Within DFT (r2SCAN), Sc₄Ni₂In₅ [P2/m, monoclinic] is found to have a computed bandgap energy of 0.00 eV.
Li₂GeTe₃ [Cmc2₁, orthorhombic] was studied in hybrid DFT (HSE06), where its computed bandgap energy equals 1.48 eV.
Within DFT (r2SCAN), BaAgP [P63/mmc] is found to have a computed bandgap energy of 0.41 eV.
Cu4MnSe4 [P-43m] was studied in hybrid DFT (HSE06), where its computed bandgap energy equals 0.00 eV.
Experiment gives CdTe (F-43m) a band gap of 1.43 eV (zincblende, 298 K). Within DFT (r2SCAN), cubic CdTe is found to have a computed bandgap energy of 1.15 eV.
Within hybrid DFT (HSE06), HgGeTe [Imm2, orthorhombic] is found to have a computed bandgap energy of 0.00 eV.
Within hybrid DFT (HSE06), Li₂Mg₃Si₂ [R3m, rhombohedral] is found to have a computed bandgap energy of 0.38 eV.
huebnerite MnWO₄ was studied in DFT (r2SCAN), where its computed bandgap energy equals 1.88 eV.